compound  case  functional  remark  result
otherwise H-passivated Si(001)-2×1 surface  reaction SiH4(g) → SiH3* + H* (dissociative adsorption) at the two atoms of one dimer (bare Si and bare Si), 2.36 nm² cell  HSE06-D3(BJ)//r²SCAN+rVV10 with a CCSD(T) cluster correction  not checked against measurements  adsorption energy before reaction (negative if bound) -0.24 eV; reaction energy (from the separated reactants to the product) -2.33 eV
(101) surface of α-cristobalite SiO2 with a single-silanol density of 4.9 nm⁻²  etch step (*O)3Si(SH) + HF(g) → (*O)2SiF(SH) + *OH (HF breaking the Si-O back bond), 1.63 nm² cell  r²SCAN+rVV10  not checked against measurements  adsorption energy before reaction (negative if bound) -0.59 eV; reaction energy (from the separated reactants to the product) 0.49 eV; reaction energy (from the separated reactants to the product, at the best site found) -0.44 eV